Simulation summary

Task: estimate the BEEF-vdW result for SrPt2In2 in C2/m (remark: doubtful: it includes the strain energy of another functional's geometry).
Answer: enthalpy of formation -0.6 eV/atom

Task: estimate the r2SCAN+rVV10 result for the (010) facet of cobalt pyrovanadate (Co2V2O7) in C2/m (8.5 Å thick film).
Answer: E_vac − E_CBM 4.8 eV